First-principles data

With optB86b-vdW, we obtain for trigonal Ag₂CuIn₂Pd (P3m1, no. 156) a N(E) within ~0.2 eV of E_F of 0.264 states/eV per atom. With DFT-LDA, we obtain for monoclinic ordered Tl₂S₀.₅Se₀.₅ (C2/m, no. 12) (-1.6% equibiaxial strain in (010)) a N(E) within ~0.2 eV of E_F of 0.103 states/eV per atom. With BEEF-vdW, we obtain for Ti3WCN2 (Imm2) a N(E) within ~0.2 eV of E_F of 0.444 states/eV per atom. Calculations on tetragonal FeRu₂Ti₃ (P4/mmm, no. 123) with rev-vdW-DF2 yield a N(E) within ~0.2 eV of E_F of 0.346 states/eV per atom. With DFT (r2SCAN), we obtain for PdNi2SnIn6 (Pm) a N(E) within ~0.2 eV of E_F of 0.376 states/eV per atom. With hybrid DFT (HSE06), we obtain for Au6InSn2 (C2/m) a N(E) within ~0.2 eV of E_F of 0.288 states/eV per atom. Calculations on tetragonal CCrN₄Ti₄ (I4mm, no. 107) with MS0 yield a N(E) within ~0.2 eV of E_F of 0.296 states/eV per atom, a spin polarisation of the electronic states near the Fermi level of -21.50 % and a maximum local spin moment of 2.455 μB. With DFT (PBEsol), we obtain for hexagonal CHfMn (P6̄2m, no. 189) (-1.6% equibiaxial strain in (0001)) a N(E) within ~0.2 eV of E_F of 0.628 states/eV per atom, an elastic strain energy of 10.80 meV atom⁻¹ and an average in-plane stress (tensile positive) of -9.574 GPa. Calculations on trigonal BiGaSe₂Te (P3m1, no. 156) (+1.6% equibiaxial strain in (0001)) with r²SCAN+D3(BJ) yield a N(E) within ~0.2 eV of E_F of 0.047 states/eV per atom, an elastic strain energy of 3.895 meV atom⁻¹ and an average in-plane stress (tensile positive) of 1.448 GPa. Calculations on Rb2TlScCl6 (P4/mmm) with DFT (PBEsol) yield a N(E) within ~0.2 eV of E_F of 0.151 states/eV per atom. With DFT (r2SCAN), we obtain for Cu5Sn4 (I4/mmm) (on the lattice of Cu5Al4) a N(E) within ~0.2 eV of E_F of 0.292 states/eV per atom. Calculations on monoclinic BiGeIn (Cm, no. 8) with DFT (PBEsol) yield a N(E) within ~0.2 eV of E_F of 0.460 states/eV per atom. Calculations on MgZrIn (P4/nmm) with DFT-LDA yield a N(E) within ~0.2 eV of E_F of 0.623 states/eV per atom. With optB88-vdW, we obtain for cubic Mg₆W (Fm3̄m, no. 225) a N(E) within ~0.2 eV of E_F of 1.003 states/eV per atom, a Hill shear modulus of 31.61 GPa, a Hill-averaged Young's modulus of 79.78 GPa, an elastic stiffness c11 of 81.10 GPa, an elastic stiffness c12 of 43.26 GPa and an elastic stiffness c44 of 44.58 GPa. With DFT (PBEsol), we obtain for tetragonal Ag₂Ge₂Sm (I4/mmm, no. 139) (-2% equibiaxial strain in (001)) a N(E) within ~0.2 eV of E_F of 2.332 states/eV per atom, a spin polarisation of the electronic states near the Fermi level of 88.30 %, a maximum local spin moment of 5.399 μB, an elastic strain energy of 6.255 meV atom⁻¹ and an average in-plane stress (tensile positive) of -2.375 GPa. With BEEF-vdW, we obtain for orthorhombic Co₂Fe₂Ni₃ (Cmmm, no. 65) a N(E) within ~0.2 eV of E_F of 0.668 states/eV per atom, a spin polarisation of the electronic states near the Fermi level of -55.23 % and a maximum local spin moment of 2.671 μB. With DFT-LDA, we obtain for trigonal ordered GeCdSe₀.₅Te₁.₅ (P3m1, no. 156) a N(E) within ~0.2 eV of E_F of 0.217 states/eV per atom. With GAM, we obtain for Pd2SSe (P-4m2) a N(E) within ~0.2 eV of E_F of 0.267 states/eV per atom, an average electron speed at the Fermi level of 2.787 10⁵ m/s, a Hill shear modulus of 15.45 GPa, a Hill-averaged Young's modulus of 43.10 GPa, an elastic stiffness c11 of 102.9 GPa and an elastic stiffness c12 of 25.17 GPa. With r²SCAN+rVV10, we obtain for A15 Cr₃Pt a N(E) within ~0.2 eV of E_F of 1.365 states/eV per atom. Calculations on Y3Pd3Al2Cd (Amm2) with DFT (r2SCAN) yield a N(E) within ~0.2 eV of E_F of 0.622 states/eV per atom. Calculations on tetragonal As₂LiSrZn (I4̄m2, no. 119) (with the lattice vectors of SrPdZnAs₂) with DFT (PBEsol) yield a N(E) within ~0.2 eV of E_F of 0.373 states/eV per atom. With r²SCAN+rVV10, we obtain for BaYMn4P4 (P4/mmm) (at 3 GPa) a N(E) within ~0.2 eV of E_F of 0.382 states/eV per atom, a spin polarisation of the electronic states near the Fermi level of -8.96 % and a maximum local spin moment of 2.090 μB. Calculations on In2N (P63mc) (on the lattice of Sc2N) with DFT (PBEsol) yield a N(E) within ~0.2 eV of E_F of 0.235 states/eV per atom. Calculations on orthorhombic CdLa₂Mg₄Pt (Amm2, no. 38) with r²SCAN+SOC yield a N(E) within ~0.2 eV of E_F of 0.586 states/eV per atom. With vdW-DF-C09, we obtain for hexagonal BiMg (P6₃/mmc, no. 194) (remark: doubtful) a N(E) within ~0.2 eV of E_F of 0.590 states/eV per atom. With DFT (PBEsol), we obtain for Mg4Pd3Cd (R-3m) a N(E) within ~0.2 eV of E_F of 0.358 states/eV per atom, a Hill shear modulus of 29.71 GPa, a Hill-averaged Young's modulus of 80.17 GPa, an elastic stiffness c11 of 151.9 GPa, an elastic stiffness c12 of 67.50 GPa and an elastic stiffness c13 of 49.25 GPa. With rVV10, we obtain for trigonal NbPtSe₂Te₂ (P3̄m1, no. 164) a N(E) within ~0.2 eV of E_F of 0.487 states/eV per atom. With DFT (r2SCAN), we obtain for tetragonal MnSbTi (P4/nmm, no. 129) a N(E) within ~0.2 eV of E_F of 0.455 states/eV per atom. Calculations on cubic Al₂CTi₆ (Fm3̄m, no. 225) with LAK yield a N(E) within ~0.2 eV of E_F of 0.976 states/eV per atom, a spin polarisation of the electronic states near the Fermi level of -53.86 % and a maximum local spin moment of 0.299 μB. Calculations on orthorhombic Ba₂Sb₂Sn (Immm, no. 71) with OFR2 yield a N(E) within ~0.2 eV of E_F of 0.409 states/eV per atom. With SOGGA, we obtain for rhombohedral CaIn₂Pd₄Sn (R3̄m, no. 166) a N(E) within ~0.2 eV of E_F of 0.336 states/eV per atom. Calculations on α′-Ag₃In (Pm3̄m, no. 221) (uniaxial ε_[111] = +3.6%, ε_⊥ = 0) with LAK yield a N(E) within ~0.2 eV of E_F of 0.292 states/eV per atom and an average electron speed at the Fermi level of 12.78 10⁵ m/s.